{"compound": "strontium-doped ZrO2 in the polar Pca2_1 phase, Sr on 3.12% of cation sites with compensating V_O on 1.56% of O sites", "system": "(111) epitaxial film, +2% biaxial strain, alloy modeled by one Zr31SrO63 SQS", "method": "r2SCAN+rVV10", "remark": "not checked against measurements", "theoretical band gap (counting any defect levels) [eV]": 3.97}
{"compound": "P42/nmc-phase Hf0.5Zr0.5O2 whose cation sites are 6.25% Sc and whose O sites are 1.56% vacant, the vacancies compensating the dopant", "system": "polar-phase (001) in-plane lattice, ε∥ = -3%, this phase in its lowest-energy epitaxial orientation, single quasirandom Hf15Zr15Sc2O63 supercell", "method": "r2SCAN+rVV10", "remark": "not checked against measurements", "theoretical band gap (counting any defect levels) [eV]": 4.37}
{"compound": "O-deficient, Sr-doped monoclinic HfO2 (P21/c), 3.12% of cation sites holding Sr and 1.56% of O sites empty for charge neutrality", "system": "polar-phase (001) in-plane lattice, ε∥ = +2%, this phase in its lowest-energy epitaxial orientation, single quasirandom Hf31SrO63 supercell", "method": "r²SCAN", "remark": "not checked against measurements", "theoretical band gap (counting any defect levels) [eV]": 4.39}
{"compound": "GaN with the flat-layer hexagonal structure, held unbuckled", "system": "pinned to the wurtzite polymorph's (0001) surface mesh, biaxial in-plane strain of +3%", "method": "HSE06 on r2SCAN+rVV10 geometries", "remark": "this method missed its lab check", "theoretical band gap [eV]": 2.84}
{"compound": "180° DW on (010) in o-Hf0.5Zr0.5O2 (Pca21)", "system": "with the tetragonal pattern kept and the polar layers shifted by half a cell, cations ordered in planes that alternate along c, at -3% biaxial strain across the polar axis", "method": "HSE06 on r2SCAN+rVV10 geometries", "remark": "not checked against measurements", "theoretical band gap (of a single domain, on the supercell's k-mesh) [eV]": 5.62, "theoretical band gap (with the walls, on the supercell's k-mesh) [eV]": 5.52, "VBM position relative to the single-domain VBM [eV]": 0.10, "conduction band edge relative to a single domain's [eV]": 0.00}
{"compound": "HfO2 with the monoclinic P21/c structure and dual cation substitution by Sc (6.25%) and W (3.12%)", "system": "cell and ions relaxed to zero stress, single Hf29Sc2WO64 SQS cell", "method": "HSE06", "remark": "not checked against measurements", "theoretical band gap (counting any defect levels) [eV]": 3.92}
{"compound": "w-Al0.83Sc0.17N:Lu with Lu at 2.08% of cation sites", "system": "cell and ions relaxed to zero stress, single Al39Sc8LuN48 SQS cell", "method": "HSE06", "remark": "this method missed its lab check", "theoretical band gap (counting any defect levels) [eV]": 5.12}
{"compound": "barium-doped Hf0.5Zr0.5O2 in the polar Pca2_1 phase, Ba on 3.12% of cation sites with compensating V_O on 1.56% of O sites", "system": "(111) epitaxial film, +2% biaxial strain, alloy modeled by one Zr16Hf15BaO63 SQS", "method": "HSE06 on r2SCAN+rVV10 geometries", "remark": "not checked against measurements", "theoretical band gap (counting any defect levels) [eV]": 5.37}
{"compound": "brookite TiO2 with 7 Ge for Ti in 8 formula units", "system": "one quasi-random cell, stress-free, space group P1", "method": "HSE06 on r2SCAN+rVV10 geometries", "remark": "not checked against measurements; the brookite cell's phonons weren't tested", "theoretical band gap [eV]": 4.51}
{"compound": "wurtzite-structure AlN containing 12.5 at.% strontium and 12.5 at.% tin relative to total cations", "system": "cell and ions relaxed to zero stress, single Al36Sr6Sn6N48 SQS cell", "method": "r2SCAN+rVV10", "remark": "the same calculation in HSE06 missed its lab check", "theoretical band gap (counting any defect levels) [eV]": 1.12}
{"compound": "defective WZ Zn0.67Mg0.33O with an uncompensated vacancy fraction of 2.08% on the O sublattice", "system": "cell and ions relaxed to zero stress, single Zn32Mg16O47 SQS cell", "method": "HSE06 on r2SCAN+rVV10 geometries", "remark": "this method missed its lab check", "theoretical band gap (counting any defect levels) [eV]": 2.93}
{"compound": "antipolar o-Hf0.5Zr0.5O2 (Pbca) with Ge substituted at 6.25% of the cation sites", "system": "polar-phase (001) in-plane lattice, ε∥ = -1%, this phase in its lowest-energy epitaxial orientation, single quasirandom Hf15Zr15Ge2O64 supercell", "method": "HSE06 on r2SCAN+rVV10 geometries", "remark": "not checked against measurements", "theoretical band gap (counting any defect levels) [eV]": 5.14}
{"compound": "antipolar orthorhombic (Pbca) HfO2 with Cd on 3.12% of the cation sites and compensating vacancies on 1.56% of the O sites", "system": "stress-free, one quasi-random Hf31CdO63 cell", "method": "r²SCAN", "remark": "not checked against measurements", "theoretical band gap (counting any defect levels) [eV]": 3.86}
{"compound": "wurtzite-structure GaN containing 8.33 at.% calcium and 8.33 at.% silicon relative to total cations", "system": "(0001) epitaxial film, -2% biaxial strain, alloy modeled by one Ga40Ca4Si4N48 SQS", "method": "HSE06 on r2SCAN+rVV10 geometries", "remark": "this method missed its lab check", "theoretical band gap (counting any defect levels) [eV]": 3.04}
{"compound": "w-Al0.75Sc0.25N:B with B at 2.08% of cation sites", "system": "cell and ions relaxed to zero stress, single Al35Sc12BN48 SQS cell", "method": "HSE06 on r2SCAN+rVV10 geometries", "remark": "this method missed its lab check", "theoretical band gap (counting any defect levels) [eV]": 4.70}
{"compound": "polar orthorhombic Hf0.5Zr0.5O2 containing Ge on 6.25% of cation sites and uncompensated V_O on 3.12% of O sites", "system": "stress-free, one Hf15Zr15Ge2O62 SQS, homogeneous ferroelectric reversal, oxygen shifting across the cation planes via the Pbcm phase", "method": "HSE06 on r2SCAN+rVV10 geometries", "theoretical band gap (at the transition state) [eV]": 3.73}